compound, case, theory, remark, e²qQ/h (⁹¹Zr) [MHz]
baddeleyite (zirconium dioxide), "Cl incorporated on the O sublattice neighboring an O-site vacancy, charge 0, spin 1/2, on the O site with 3 Zr at a mean 2.09 Å and the O site with 3 Zr at a mean 2.09 Å, about C1 symmetry, nucleus: Zr with 7 O at 2.06 to 2.25 Å, 3.36 Å from the atom with the most spin", r2SCAN on HSE06 geometries, not checked against measurements, -27.8